An O atom (bonded to 2 In and 1 Ga; 3.04 Å from the defect) at an O vacancy (charge 0; the missing O was bonded to 1 In, 1 Ga and 1 Zn; nearest metals Ga at 1.5 Å, In at 1.9 Å, Zn at 2.2 Å, Ga at 3.3 Å and Ga at 3.4 Å) in amorphous InGaZnO4 of low density (4.75 g/cm³) was studied in LAK on r2SCAN geometries (remark: such values missed their lab check; a learned potential made the glass), where its C_Q(¹⁷O) equals 5.30 MHz.